First-principles data

ordered In0.5Ga0.5F3 in P-31c, neutral fluorine monovacancy (V_F), 48-atom cell, μi = μi(pure element)
functional: SevenNet-0 (machine-learned potential)
ΔEf: 2.92 eV

Au3Cu2Zn3 in P-62m
functional: LDA
electronic DOS in a window of about ±0.2 eV centered on the Fermi energy: 0.274 states/eV per atom